DFT results

DFT (PBEsol) gives Na₃VS₂Se₂ in Fmm2 (remark: doubtful) a static dielectric constant of 13.
GW (G₀W₀@PBEsol) predicts that BaO in P6₃/mmc (wurtzite starting geometry) has a theoretical smallest direct gap of 3.393 eV. In experiments on BaO (NaCl type, Fm-3m), the smallest direct gap is 3.98 eV (single crystal, 2 K, direct gap at X point).
r2SCAN+D4 gives CsRb₂SbF₆ in R3 a mean electronic relative permittivity of 2.288, a long-wavelength refractive index (mean over directions) of 1.513 and a birefringence (extraordinary less ordinary index) of -0.023.
PET-MAD-S 1.6 (machine-learned potential) predicts that Zr2MoAu in P4/mmm has a lowest optical phonon at the zone centre (negative if imaginary) of 94.06 cm⁻¹.
DFT (r2SCAN) predicts that BaZnGa₂Al in I4̄m2 (uniaxial strain ε = -2% along [001]) has a lowest optical phonon at the zone centre (negative if imaginary) of 72.80 cm⁻¹.
DFT (r2SCAN) gives TiAuCuZn in F4̄3m a density of 10.54 g/cm³, a mean distance to the nearest neighbour of 2.674 Å, a lattice constant a of 6.175 Å and a mean distance from the Ti site to its 8 nearest neighbours of 2.674 Å.
DFT (PBEsol) gives In₂AlBSb₄ in P4̄2m a formation energy of 0.2 eV per atom.
hybrid DFT (HSE06) predicts that In4BAsP2Sb2 in Cm has a volume of 26 Å³ per atom.